Calculated properties

monoclinic Mg2CrTaN4 in P2/m, +1.5% axial strain in the [100] direction
functional: r2SCAN
magnetic moment per atom: 0.00 μ_B/atom

tetragonal UFe2P2 in P4/nmm, biaxial ε∥ = +1.5%, (001) plane
functional: r2SCAN
remark: doubtful
magnetic moment per atom: 0.09 μ_B/atom